Computed values

When PtCu5In4 in No. 156 is calculated with PBEsol, the formation energy is 0.21 eV per atom.
When Sr2GeO2Se2 in C2/m is calculated with r2SCAN, the formation energy is -2.03 eV per atom.
We ran r2SCAN on Zn2SeTe in Cm and found that its formation energy is -0.67 eV per atom.
We ran MACE-MPA-0 (machine-learned potential) on TaFe4Cd in No. 216 and found that its formation energy is -0.01 eV per atom.
We ran rMS-RPBEl on NbCo2Ag in No. 221 and found that its formation energy is 0.16 eV per atom.
We ran TM on Pb2WTiO6 in No. 12 and found that its formation energy is -2.03 eV per atom.
We ran LDA on chalcopyrite CuInSe2 in I-42d (remark: doubtful: it includes the strain energy of another functional's geometry) and found that its formation energy is -0.40 eV per atom. As measured, it has a formation enthalpy of -200 kJ/mol.
We ran PET-OMat-S (machine-learned potential) on ErPdAs2 in No. 129 (remark: not the ground state) and found that its formation energy is -0.85 eV per atom.
We ran HSE06 on CoRh2Se2O2 in No. 74 (remark: doubtful: it includes the strain energy of another functional's geometry) and found that its formation energy is -0.52 eV per atom.
We ran rMS-RPBEl on InAl2C in No. 194 and found that its formation energy is -0.02 eV per atom.
We ran HSE06 on Au5Pd in No. 123 and found that its formation energy is -0.06 eV per atom.
We ran SevenNet-l3i5 (machine-learned potential) on Ni5InP in P4/mmm and found that its formation energy is -0.31 eV per atom.
We ran r2SCAN on Cu2HgGeS2Te2 in No. 5 and found that its formation energy is -0.24 eV per atom.
When RbNa2P in No. 59 is calculated with PET-OMat-S (machine-learned potential), the formation energy is -0.29 eV per atom.
When vanadium digermanide in No. 180 is calculated with PBEsol, the formation energy is -0.27 eV per atom.
When Mn4Fe2PtNi3 in P4mm is calculated with rMS-RPBEl (remark: doubtful: it includes the strain energy of another functional's geometry), the formation energy is -0.03 eV per atom.
We ran PBEsol on Ta4WCr3N4 in No. 38 and found that its formation energy is -0.88 eV per atom.
We ran LDA on SrCaGeO4 in No. 63 (remark: doubtful: it includes the strain energy of another functional's geometry) and found that its formation energy is -2.81 eV per atom.
When Ta4CoCu3Al4 in No. 38 is calculated with MACE-MPA-0 (machine-learned potential), the formation energy is -0.27 eV per atom.
We ran PBEsol on BaSrAu2O8 in No. 1 and found that its formation energy is -1.10 eV per atom.
When Pb3Se2Te in No. 10 is calculated with PET-OMAD-S (machine-learned potential), the formation energy is -0.46 eV per atom.
When CoAgInSb in No. 31 is calculated with TM (remark: doubtful: it includes the strain energy of another functional's geometry), the formation energy is 0.04 eV per atom.
When YNiIn5 in P4/mmm is calculated with r2SCAN, the formation energy is -0.39 eV per atom.
We ran r2SCAN on Al6P2AsSb3 in P3m1 and found that its formation energy is -0.40 eV per atom.
When spinel cadmium thiochromite in No. 227 is calculated with r2SCAN (remark: doubtful: it includes the strain energy of another functional's geometry), the formation energy is -0.99 eV per atom.
We ran LDA on CuPtCo2O4 in No. 10 (remark: doubtful: it includes the strain energy of another functional's geometry) and found that its formation energy is -1.13 eV per atom.
When HfTaNb2W4 in C2/m is calculated with PET-OMat-S (machine-learned potential), the formation energy is 0.03 eV per atom.
When Al2SnS in No. 122 is calculated with TM, the formation energy is -0.22 eV per atom.
We ran r2SCAN on Nb2W2CN2 in Imm2 and found that its formation energy is -0.51 eV per atom.
When BeHgGe2P4 in Aem2 is calculated with PBEsol, the formation energy is -0.08 eV per atom.
We ran HSE06 on CaAg6Si2 in No. 123 and found that its formation energy is -0.13 eV per atom.
We ran PBEsol on Hf3Fe2Ni in No. 139 (I4/mmm atomic arrangement with 56% mixed pairs) and found that its formation energy is -0.36 eV per atom.